First-principles data

At the DFT (r2SCAN) level, Ir diffusion via vacancies in TaC (No. 225) (C-site substitutional–vacancy pair, vacancy also on the C site) (remark: not checked against measurements; activation energies built on it missed their lab check) shows an activation energy for migration in three dimensions of 3.08 eV and a maximum saddle-point energy of the dopant-moving jumps, with the lowest dopant–vacancy pair as zero of 2.08 eV.